Computed values

| Compound | Symmetry | Method | Remark | Direction-averaged optical dielectric constant | Orientationally averaged refractive index in the long-wavelength limit |
|---|---|---|---|---|---|
| CuAgAl2Se2Te2 | P1 | DFT (PBEsol) | doubtful | 9.024 | 3.004 |
| Na2SnCl6 | P-31m | DFT (PBEsol) | - | 3.049 | 1.746 |
| Ca<sub>3</sub>MgSe<sub>4</sub> | Imm2 | DFT (PBEsol) | - | 4.758 | 2.181 |
| Rb<sub>3</sub>K<sub>2</sub>AgBiSb | R3m | DFT (PBEsol) | doubtful | 7.565 | 2.750 |